Calculated properties

MEAM (force field) gives the (101) tetragonal TiV3 surface in P4/nmm (8.7 Å film) a surface formation energy of 2.85 J/m².